First-principles data

Q: What does DFT (PBE) give for KSrCO3F (P-6m2, #187) (+2% isotropic strain within the (11-20) plane)?
A: The lowest optical-branch frequency at the BZ center (negative for an imaginary mode) is 67.08 1/cm, the average electronic part of the relative permittivity is 2.282 and the directionally averaged long-wavelength refractive index is 1.511.